| Crystal | Space group | Case | Method | Remark | Result |
|---|---|---|---|---|---|
| 4H-SiC | P63mc | P on C's site next to a vacancy of C, in its lowest form at each charge | r2SCAN meta-GGA | not checked against measurements | lowest of the three principal elastic dipole components, charge +2, Fermi level pinned to the VBM (positive = lattice dilation) 7.4 eV; intermediate principal component of the defect elastic dipole in charge state +2, Fermi energy at the valence-band maximum, positive for a defect that expands the host 12.7 eV; largest principal elastic dipole component, q = +2, Fermi level referenced to and set at the VBM (positive sign for lattice dilation) 24.4 eV |
| ferroelectric orthorhombic HfO2 | - | F replacing O (F_{O}), most stable geometry for each charge state | r2SCAN meta-GGA | not checked against measurements | lowest of the three principal elastic dipole components, charge -1, Fermi level pinned to the VBM (positive = lattice dilation) -1.3 eV; intermediate principal component of the defect elastic dipole in charge state -1, Fermi energy at the valence-band maximum, positive for a defect that expands the host 4.5 eV; largest principal elastic dipole component, q = -1, Fermi level referenced to and set at the VBM (positive sign for lattice dilation) 15.5 eV |
| HfZrO4 | Pc | vacancy of O next to a vacancy of O, an ordered alloy, in its lowest form at each charge | DD-r2SCAN | the supercell may bias an open shell's anisotropy; not checked against measurements | lowest of the three principal elastic dipole components, charge +1, Fermi level pinned to the VBM (positive = lattice dilation) -8.0 eV; intermediate principal component of the defect elastic dipole in charge state +1, Fermi energy at the valence-band maximum, positive for a defect that expands the host -5.4 eV; largest principal elastic dipole component, q = +1, Fermi level referenced to and set at the VBM (positive sign for lattice dilation) 0.3 eV |
| wurtzite AlN | P63mc, No. 186 | Li-Ti pair (Li_{Al}–Ti_{Al}), most stable geometry for each charge state | DD-r2SCAN | not checked against measurements | lowest of the three principal elastic dipole components, charge -1, Fermi level pinned to the VBM (positive = lattice dilation) -3.4 eV; intermediate principal component of the defect elastic dipole in charge state -1, Fermi energy at the valence-band maximum, positive for a defect that expands the host 12.6 eV; largest principal elastic dipole component, q = -1, Fermi level referenced to and set at the VBM (positive sign for lattice dilation) 14.4 eV |
| zircon-type HfSiO4 | - | Si on the Hf site (Si_{Hf}), most stable geometry for each charge state | HSE06 hybrid DFT | not checked against measurements | minimum principal component of the elastic dipole tensor for q = 0 (positive = expansive) -19.2 eV; intermediate principal elastic dipole component, charge 0 (sign convention: positive = expansive) -15.1 eV; largest principal value of the elastic dipole tensor in charge state 0 (positive for lattice expansion) 3.2 eV |
| sapphire (Al2O3) | - | W replacing Al (W_{Al}), most stable geometry for each charge state | DD-r2SCAN | the supercell may bias an open shell's anisotropy; not checked against measurements | minimum principal component of the elastic dipole tensor for q = 0 (positive = expansive) 15.1 eV; intermediate principal elastic dipole component, charge 0 (sign convention: positive = expansive) 17.9 eV; largest principal value of the elastic dipole tensor in charge state 0 (positive for lattice expansion) 17.9 eV |
| cubic CaF2 | Fm-3m, No. 225 | F-H pair (F_{i}–H_{i}), most stable geometry for each charge state | DD-r2SCAN | the supercell may bias an open shell's anisotropy; not checked against measurements | lowest of the three principal elastic dipole components, charge +1, Fermi level pinned to the VBM (positive = lattice dilation) 4.0 eV; intermediate principal component of the defect elastic dipole in charge state +1, Fermi energy at the valence-band maximum, positive for a defect that expands the host 7.3 eV; largest principal elastic dipole component, q = +1, Fermi level referenced to and set at the VBM (positive sign for lattice dilation) 11.7 eV |
| MnP-type NiSi | - | Ga-vacancy pair (Ga_{Ni}–v_{Ni}), in the energetically most favorable arrangement on its migration route | DFT (PBEsol) | a rival form or path lies close; not checked against measurements | lowest principal value of the force dipole tensor (positive when it dilates the crystal) -0.3 eV; P2, elastic dipole tensor eigenvalue with P1 ≤ P2 ≤ P3 (positive for expansion) 2.2 eV; highest principal component of the elastic dipole tensor, P_max (positive for expansion of the host) 5.7 eV |